With r2SCAN, we obtain for Ir3Pt [P4/mmm] a (ρλ)_ab of 4.263 10⁻¹⁶ Ω m² and a (ρλ)_c of 6.406 10⁻¹⁶ Ω m².
With HSEsol+SOC, we obtain for InAuNiSn [P3m1] (+1.5% (11-20) biaxial strain, out-of-plane dimension fixed) an electronic density of states near the Fermi level (within about 0.2 eV) of 0.394 states/eV per atom, a Fermi velocity averaged over the Fermi surface of 9.655 10⁵ m/s and a mean in-plane stress (negative in compression) of 3.655 GPa.